PET-OMAD-S (machine-learned potential) predicts that the (100) surface of SrMg2Ir2 (I4/mmm) (13.1 Å film) has a γ_surf of 1.2 J/m^2.

HISS predicts that the (010) surface plane of Y2ScIn3Se6 (C2/m) (12.0 Å thick) (remark: doubtful: it includes the strain energy of another functional's geometry) has a γ_surf of 0.6 J/m^2.

r2SCAN+D3(BJ) gives the (100) surface plane of orthorhombic perovskite ScAlO3 (5.2 Å thick) a γ_surf of 2.0 J/m^2.

DFT (r2SCAN) predicts that the (10-10) surface plane of Hf2NiAsP (P6_3/mmc) (13.0 Å thick) has a γ_surf of 1.9 J/m^2.

DFT (r2SCAN) gives the (110) surface plane of BaSr2Zn (P4/mmm) (5.6 Å thick) a γ_surf of 0.4 J/m^2.

DFT (LDA) gives the (001) surface plane of IrAg2Zn8 (Immm) (17.0 Å thick) (remark: doubtful: it includes the strain energy of another functional's geometry) a γ_surf of 1.6 J/m^2.

HISS predicts that the (100) surface of CaTl2Br4 (C2/m) (18.3 Å film) (remark: doubtful: it includes the strain energy of another functional's geometry) has a γ_surf of 0.1 J/m^2.

DFT (PBEsol) predicts that the (001) surface of Cd2SiO4 (Fddd) (8.9 Å film) has a γ_surf of 0.9 J/m^2.

MACE-MPA-0 (machine-learned potential) predicts that the (001) surface plane of CoRuP2 (P2_1/m) (11.5 Å thick) has a γ_surf of 1.3 J/m^2.

hybrid DFT (HSE06) predicts that the (11-20) surface plane of Hf4C2AsS (P-6m2) (8.4 Å thick) (remark: doubtful: it includes the strain energy of another functional's geometry) has a γ_surf of 2.4 J/m^2.

SevenNet-l3i5 (machine-learned potential) gives the (11-20) surface plane of AuAg3In (R3m) (8.9 Å thick) a γ_surf of 0.6 J/m^2.

HISS predicts that the (10-10) surface plane of NiCu5 (P-3m1) (4.3 Å thick) (remark: doubtful: it includes the strain energy of another functional's geometry) has a γ_surf of 1.5 J/m^2.

DFT (PBEsol) gives the (11-20) surface of TaNiGa (P-6m2) (8.2 Å film) a γ_surf of 2.3 J/m^2.

DFT (PBEsol) gives the (010) surface plane of Cd2ZnSeTe2 (Cm) (6.6 Å thick) a γ_surf of 0.3 J/m^2.

N12 gives the (001) surface plane of Ti2NiP (P2_1/m) (12.9 Å thick) a γ_surf of 2.7 J/m^2.

DFT (r2SCAN) predicts that the (100) surface plane of CsPb2F5 (I4/mmm) (9.4 Å thick) (remark: doubtful: the cells may differ in a second way, such as a distortion that only some of them made, so their differences needn't come from the stated change) has a γ_surf of 0.2 J/m^2.

DFT (r2SCAN) predicts that the (0001) surface plane of Nb2W5 (R-3m) (6.4 Å thick) has a γ_surf of 3.8 J/m^2.

DFT (r2SCAN) gives the (10-10) surface plane of Mg3Y3CuZn2 (P-62m) (6.4 Å thick) a γ_surf of 1.3 J/m^2.

vdW-DF predicts that the (11-20) surface plane of Sr2P (R-3m) (8.9 Å thick) (remark: doubtful: it includes the strain energy of another functional's geometry) has a γ_surf of 0.6 J/m^2.

DFT (r2SCAN) predicts that the (11-20) surface plane of Hf4SbAsP2 (P-6m2) (5.6 Å thick) has a γ_surf of 1.7 J/m^2.

r2SCAN+rVV10 predicts that the (001) surface plane of V10Mn (C2/m) (14.6 Å thick) has a γ_surf of 3.2 J/m^2.

DFT (r2SCAN) gives the (001) surface plane of Sc2TiNbGe2 (P-4m2) (22.0 Å thick) a γ_surf of 1.0 J/m^2.

r2SCAN+SOC predicts that the (100) surface of BaIrRhP2 (I-4m2) (7.8 Å film) (remark: doubtful: it includes the strain energy of another functional's geometry) has a γ_surf of 1.0 J/m^2.

r2SCAN-L predicts that the (110) surface plane of NiCuZnAl (P4mm) (6.1 Å thick) (remark: doubtful: it includes the strain energy of another functional's geometry) has a γ_surf of 1.3 J/m^2.

DFT (LDA) gives the (001) surface plane of SnF3 (Fm-3m) (13.0 Å thick) (remark: doubtful: it includes the strain energy of another functional's geometry) a γ_surf of 0.2 J/m^2.

HISS gives the (010) surface plane of FePdSb4 (P2_1/c) (12.7 Å thick) (remark: doubtful: it includes the strain energy of another functional's geometry) a γ_surf of 0.6 J/m^2.

HSEsol gives the (101) surface of Au2Sn (I4/mmm) (17.0 Å film) (remark: doubtful: it includes the strain energy of another functional's geometry) a γ_surf of 0.8 J/m^2.

SevenNet-l3i5 (machine-learned potential) predicts that the (100) surface plane of V10Co (C2/m) (10.4 Å thick) has a γ_surf of 3.0 J/m^2.

WC gives the (100) surface of In5PAs4 (Imm2) (4.3 Å film) (remark: doubtful: it includes the strain energy of another functional's geometry) a γ_surf of 0.5 J/m^2.

DFT (r2SCAN) predicts that the (010) surface plane of Sc6As2S (C2/m) (5.6 Å thick) has a γ_surf of 1.5 J/m^2.

PET-OMat-S (machine-learned potential) predicts that the (010) surface plane of Zn3SeTe2 (Cc) (6.3 Å thick) has a γ_surf of 0.3 J/m^2.

HISS predicts that the (110) surface plane of Sc5Ag4Zn (P4/mmm) (4.8 Å thick) (remark: doubtful: it includes the strain energy of another functional's geometry) has a γ_surf of 1.3 J/m^2.